First-principles data

When Sr2ZnPAs in P2_1/m is calculated with PBEsol+D3(BJ), the harmonic mean of the directional hole effective masses is 0.143 m_e.
We ran DFT-r2SCAN on Sn5GeSi6N16 in P1 and found that its static dielectric constant is 10.8.
We ran HSE12s on the MgCd4S3Te2 (100) surface in I-4m2 (8.6 Å thin film) and found that its theoretical Eg^dir is 2.115 eV.
When YRhBi2 intermetallic in P4/nmm is calculated with DFT-PBEsol, the E_f is -0.60 eV per atom.
When a (001) film of Cr3Co intermetallic (≈8-Å-thick layer, film plane {110} in the underlying cubic frame, outermost Co exchanged for Cu) is calculated with DFT-r2SCAN (remark: doubtful), the net magnetic moment μ is 0.80 μ_B/atom.
When Sr4SiGeO8 in F222 is calculated with DFT-PBEsol, the electron band mass is 0.41 m_e.
When Sc substituting for Ti (11-fold site) in Ti2Si3 in Fmmm (1 in 12) is calculated with r2SCAN+SOC, the mean density of states in a window of roughly ±0.4 eV centred on EF is 0.344 states/eV per atom.
When the (010) face of magnesium silicide (Mg2Si) in Pnma (6.3 Å thin film) is calculated with PET-OMat-S (machine-learned potential), the surface energy γ is 0.88 J/m².
When the (100) surface of Cd2Zn3SSe4 in C2 (13.7 Å film) is calculated with DFT-PBEsol, the surface energy γ is 0.72 J/m².
We ran DFT-HSE06 on Cs2Hg3Ge2S8 in P-1 and found that its volume is 30.6 Å³/atom.
We ran HISS on the InAl3PAs3 (11-20) surface in P3m1 (8.1 Å thin film) and found that its theoretical bandgap energy is 2.56 eV.
We ran BLYP on neutral V_Zr in zirconium titanium copper silicide (ZrTiCu2Si4) in P4mm (32-atom simulation cell) and found that its mean density of states in a window of roughly ±0.4 eV centred on EF is 0.423 states/eV per atom.
When Fe_Mn in TiVCrMn intermetallic in P4mm (site fraction 1/8) is calculated with DFT-r2SCAN, the unit cell dimension a is 2.917 Å, the unit cell dimension c is 5.915 Å, the mean distance between the dopant and its 14 nearest neighbours is 2.697 Å and the relative change in volume per atom is -0.153 %.
We ran vdW-DF3-opt2 on Cu4NiAgAl6 in I4/mmm and found that its mean density of states in a window of roughly ±0.4 eV centred on EF is 0.231 states/eV per atom.
We ran SevenNet-0 (machine-learned potential) on the (010) surface of MnPt3Cu in Cmcm (9.2 Å film) (remark: not the ground state) and found that its surface energy γ is 1.17 J/m².
We ran BEEF-vdW on Bi substituting for P (next to 3 Nb and 3 Ti) in TiNb3C2P2 in P3m1 (1 in 8) (remark: doubtful: it includes the strain energy of another functional's geometry) and found that its ΔE_sub is 3.53 eV.